According to revTPSS, CaMg₃ (space group P6₃/mmc, no. 194) has an E_f of -0.05 eV atom⁻¹.

According to DFT (PBEsol), ordered Ta₂.₅Nb₁.₅Al₀.₅Ga₀.₅Ge (space group P1, no. 1) has an E_f of -0.32 eV atom⁻¹.

According to SevenNet-l3i5 (machine-learned potential), CaFe2O4-type strontium yttrium oxide has an E_f of -3.32 eV atom⁻¹.

At the rVV10 level, Bi₂In₂Se₅ (space group P3̄m1, no. 164) shows an E_f of -0.41 eV atom⁻¹.

According to HSE06 hybrid DFT, Al2Ir (space group Pmmm) (remark: doubtful: it includes the strain energy of another functional's geometry) has an E_f of -0.76 eV atom⁻¹.

According to HSE06 hybrid DFT, Al₂Ir₃Sc (space group P4/mmm, no. 123) (remark: doubtful: it includes the strain energy of another functional's geometry) has an E_f of -1.17 eV atom⁻¹.

According to HSE06 hybrid DFT, ordered Zr₀.₇₅Ti₀.₂₅O₂ (space group P4̄3m, no. 215) has an E_f of -3.48 eV atom⁻¹.

According to DFT (PBEsol), CrO₇P₂Zn (space group P1, no. 1) has an E_f of -1.98 eV atom⁻¹.

At the r2SCAN meta-GGA level, CGeSi₈ (space group R3m, no. 160) shows an E_f of 0.20 eV atom⁻¹.

At the r2SCAN meta-GGA level, CsKSe (space group F-43m) shows an E_f of -1.25 eV atom⁻¹.

According to TM, yttrium niobate (YNbO₄) (space group Cmc2₁, no. 36) has an E_f of -3.17 eV atom⁻¹.

According to r2SCAN meta-GGA, CoF₆Mo (space group R3̄, no. 148) (remark: not the ground state) has an E_f of -2.46 eV atom⁻¹.

At the DFT (PBEsol) level, ordered Mg₀.₂₅Hg₀.₅Zn₀.₂₅Se₀.₂₅Te₀.₇₅ (space group Cm, no. 8) shows an E_f of -0.40 eV atom⁻¹.

At the r2SCAN meta-GGA level, CrB-type zirconium monosilicide shows an E_f of -0.98 eV atom⁻¹. In experiments on ZrSi (B27, Pnma), the formation enthalpy is -35.3 kcal/mol (298 K).

At the rVV10 level, GeO₄Sc₂ (space group R3̄m, no. 166) shows an E_f of -2.19 eV atom⁻¹.

At the DFT (PBEsol) level, AsMgPSi (space group Cc, no. 9) shows an E_f of -0.35 eV atom⁻¹.

According to optB86b-vdW, Sn₂Te₆Ti (space group C2/m, no. 12) (remark: doubtful: it includes the strain energy of another functional's geometry) has an E_f of -0.28 eV atom⁻¹.

At the RPA@r2SCAN level, BrCl₂K (space group R3̄m, no. 166) (remark: doubtful: it includes the strain energy of another functional's geometry) shows an E_f of -1.19 eV atom⁻¹.

At the rev-vdW-DF2 level, AgBa₂Cu (space group R3m, no. 160) shows an E_f of -0.17 eV atom⁻¹.

At the r2SCAN+SOC level, Ag₅Au (space group Pmmm, no. 47) (remark: doubtful: it includes the strain energy of another functional's geometry) shows an E_f of -0.03 eV atom⁻¹.

According to r2SCAN meta-GGA, AgInGa2 (space group Pmm2) has an E_f of 0.10 eV atom⁻¹.

According to HSE06 hybrid DFT, CaHf₂O₆Pb (space group Imm2, no. 44) has an E_f of -2.99 eV atom⁻¹.

According to PET-OMat-S (machine-learned potential), CGe₃Pb₂Sn₂ (space group Pmm2, no. 25) has an E_f of 0.50 eV atom⁻¹.

According to HSE06 hybrid DFT, BCSc (space group P6₃/mmc, no. 194) (remark: doubtful: it includes the strain energy of another functional's geometry) has an E_f of -0.67 eV atom⁻¹.

According to DFT-LDA, Pb₃S₂Se₂Zn (space group R3m, no. 160) has an E_f of -0.51 eV atom⁻¹.

At the MACE-MPA-0 (machine-learned potential) level, Cu₃Nb₄ (space group P6/mmm, no. 191) shows an E_f of 0.00 eV atom⁻¹.

At the PET-OMat-S (machine-learned potential) level, Y6Zn3HgIn2 (space group I4mm) shows an E_f of -0.45 eV atom⁻¹.

According to HSE06 hybrid DFT, HfIrSn (space group F4̄3m, no. 216) (remark: doubtful: it includes the strain energy of another functional's geometry) has an E_f of -0.86 eV atom⁻¹.

According to DFT (PBEsol), As₂Ga₇Sb₅ (space group R3m, no. 160) has an E_f of -0.15 eV atom⁻¹.

At the r2SCAN meta-GGA level, In₃Se₄V (space group I4̄3m, no. 217) shows an E_f of -0.54 eV atom⁻¹.

At the DFT (PBEsol) level, PRbSSe₂ (space group Immm, no. 71) shows an E_f of -0.57 eV atom⁻¹.

According to PET-MAD-S 1.6 (machine-learned potential), IrNaTe₂ (space group R3m, no. 160) has an E_f of -0.54 eV atom⁻¹.